{"compound": "FePdNi6", "space_group": "P-6m2", "system": "Mn substituting for Ni (site 1 of 2), 1 in 18", "method": "DFT-HSE06", "density of states within about 0.4 eV of the Fermi level [states/eV per atom]": 0.287, "spin polarisation near the Fermi level [%]": -33.96, "net spin moment of the cell [μB]": 29.46, "largest spin moment on one atom [μB]": 3.986}
{"compound": "Cu9Sc2Ca", "space_group": "No. 12", "system": "neutral antisite copper on the scandium sublattice, 36 atoms/cell", "method": "DFT-HSE06", "remark": "doubtful: the k-mesh, or the interpolation on it, may be too coarse", "density of states within about 0.4 eV of the Fermi level [states/eV per atom]": 0.425}
{"compound": "ZrBaP2", "space_group": "No. 166", "system": "neutral lithium interstitial, 28 atoms/cell", "method": "r²SCAN+SOC", "remark": "doubtful: the average over energy may be far from the value at the Fermi level itself, and can even change the other way", "density of states within about 0.4 eV of the Fermi level [states/eV per atom]": 0.165}
{"compound": "Sc2Hf2N3", "space_group": "P-1", "system": "neutral C interstitial, 28-atom cell", "method": "BLYP", "density of states within about 0.4 eV of the Fermi level [states/eV per atom]": 0.291}
{"compound": "ZnMn2C", "space_group": "No. 194", "system": "nitrogen substituting for carbon, with 25% nitrogen", "method": "MS-PBEl", "density of states within about 0.4 eV of the Fermi level [states/eV per atom]": 0.433, "spin polarisation near the Fermi level [%]": -34.00, "net spin moment of the cell [μB]": 17.81, "largest spin moment on one atom [μB]": 2.427}
{"compound": "Cu3Nb2Si", "space_group": "No. 194", "system": "chromium substituting for niobium, 1-in-12 replacement", "method": "DFT-PBEsol", "density of states within about 0.4 eV of the Fermi level [states/eV per atom]": 0.870, "spin polarisation near the Fermi level [%]": -8.17, "net spin moment of the cell [μB]": 2.089, "largest spin moment on one atom [μB]": 2.374}
{"compound": "Ag2Zn7", "space_group": "P-31m", "method": "WC", "density of states within about 0.4 eV of the Fermi level [states/eV per atom]": 0.300}
{"compound": "AlFeMnMo", "space_group": "No. 99", "method": "r²SCAN+rVV10", "density of states within about 0.4 eV of the Fermi level [states/eV per atom]": 0.459}
{"compound": "Ni2PtRu", "space_group": "No. 123", "system": "gold substituting for platinum, 1-in-8 replacement", "method": "HISS", "density of states within about 0.4 eV of the Fermi level [states/eV per atom]": 0.551}
{"compound": "SnIn3AgAu3", "space_group": "No. 25", "method": "DFT-r2SCAN", "density of states within about 0.4 eV of the Fermi level [states/eV per atom]": 0.307}
{"compound": "PdRhFe2", "space_group": "No. 123", "system": "platinum substituting for palladium, 1-in-8 replacement", "method": "DFT-r2SCAN", "density of states within about 0.4 eV of the Fermi level [states/eV per atom]": 0.558, "net spin moment of the cell [μB]": 0.000, "largest spin moment on one atom [μB]": 3.245}
{"compound": "Sc2S", "space_group": "No. 129", "method": "r²SCAN+D3(BJ)", "density of states within about 0.4 eV of the Fermi level [states/eV per atom]": 0.684}
{"compound": "Ta3B2", "space_group": "No. 127", "system": "cadmium substituting for tantalum (6-fold site), 1-in-24 replacement", "method": "DFT-r2SCAN", "density of states within about 0.4 eV of the Fermi level [states/eV per atom]": 0.299}
{"compound": "Hf2MoRu", "space_group": "P4/mmm", "method": "SG4", "density of states within about 0.4 eV of the Fermi level [states/eV per atom]": 0.856}
{"compound": "ordered MgIn4.5Ga0.5", "space_group": "No. 123", "method": "optB88-vdW", "density of states within about 0.4 eV of the Fermi level [states/eV per atom]": 0.428}
{"compound": "BaGa", "space_group": "P63/mmc", "method": "DFT-r2SCAN", "density of states within about 0.4 eV of the Fermi level [states/eV per atom]": 0.869}